monoclinic titanium telluride Ti₅Te (C2/m) (using the Zr₅Te cell parameters) was studied in DFT-PBEsol, where its density of states within about 0.2 eV of the Fermi level equals 1.545 states/eV per atom.